Computed values

Calculations on Na_Hf in baddeleyite-type HfO2 (charge -2, spin 1/2, about C1 symmetry, nucleus: O with 2 Hf at 2.04 to 2.10 Å, 1 O at 2.15 Å and 1 Na at 2.36 Å, with the most spin) with PBEsol on HSE06 geometries (remark: this charge is never the stable one) yield a ¹⁷O isotropic hyperfine coupling constant of -21.4 MHz, an anisotropic part b of the ¹⁷O hyperfine interaction (A∥ = a_iso + 2b) of -89.3 MHz, a quadrupolar coupling constant χ of oxygen-17 of -9.04 MHz and a Voronoi spin population of the atom of 0.577 electrons. Calculations on Cu_i in quartz (SiO2) (P3221, trigonal) (charge +2, spin 1/2, about C1 symmetry, nucleus: O with 2 Si at 1.63 to 1.67 Å, 2.4 Å from the atom with the most spin) with HSE06 yield a ¹⁷O isotropic hyperfine coupling constant of -12.2 MHz, an anisotropic part b of the ¹⁷O hyperfine interaction (A∥ = a_iso + 2b) of -3.15 MHz, a Voronoi spin population of the atom of 0.014 electrons, a PAW-sphere s spin population of the atom of 0.002 electrons and an atomic p spin population ρ_p (PAW sphere) of 0.013 electrons. Calculations on C on O's site next to interstitial H in monoclinic ZrO2 (P21/c) (charge 0, spin 1/2, on the O site with 3 Zr at a mean 2.09 Å, about C1 symmetry, nucleus: O with 4 Zr at 2.14 to 2.27 Å, 2.63 Å from the atom with the most spin) with PBEsol on HSE06 geometries (remark: this charge is never the stable one) yield a ¹⁷O isotropic hyperfine coupling constant of -6.64 MHz, an anisotropic part b of the ¹⁷O hyperfine interaction (A∥ = a_iso + 2b) of -4.78 MHz, a quadrupolar coupling constant χ of oxygen-17 of -0.73 MHz and a Voronoi spin population of the atom of 0.030 electrons. With HSE06, we obtain for O_i in α-Al2O3 (charge +2, spin 1, about C1 symmetry, nucleus: O with 4 Al at 1.91 to 2.18 Å and 1 O at 2.11 Å, 2.11 Å from the atom with the most spin) (remark: a lower, rearranged state exists; the ground state is unsure) a ¹⁷O isotropic hyperfine coupling constant of -26.1 MHz, an anisotropic part b of the ¹⁷O hyperfine interaction (A∥ = a_iso + 2b) of -51.5 MHz, a quadrupolar coupling constant χ of oxygen-17 of -9.61 MHz, a quadrupolar asymmetry parameter η_Q of 0.14, a Voronoi spin population of the atom of 0.628 electrons and a PAW-sphere s spin population of the atom of 0.011 electrons. Calculations on Re_Ga in monoclinic InGaZnO4 (P2/m, monoclinic) (Ga and Zn ordered in rows, charge +3, spin 1/2, about Cs symmetry, nucleus: O with 1 Re at 1.87 Å and 3 In at 2.34 to 2.38 Å, 1.87 Å from the atom with the most spin) with r2SCAN on HSE06 geometries (remark: in a test radical the isotropic part was over 25% off the all-electron value) yield a ¹⁷O isotropic hyperfine coupling constant of -10.8 MHz and an anisotropic part b of the ¹⁷O hyperfine interaction (A∥ = a_iso + 2b) of -14.6 MHz. Calculations on the N_O-V_O associate in beta-Ga2O3 (charge 0, spin 1/2, on the O site with 3 Ga at a mean 1.91 Å and the O site with 4 Ga at a mean 2.01 Å, about Cs symmetry, nucleus: O with 3 Ga at 1.84 to 1.95 Å, 3.25 Å from the atom with the most spin, mean of 2 alike) with DD-PBE0 on HSE06 geometries (remark: this charge is never the stable one) yield a ¹⁷O isotropic hyperfine coupling constant of -13.1 MHz, an anisotropic part b of the ¹⁷O hyperfine interaction (A∥ = a_iso + 2b) of -1.90 MHz, a quadrupolar coupling constant χ of oxygen-17 of 4.92 MHz and a Voronoi spin population of the atom of 0.023 electrons.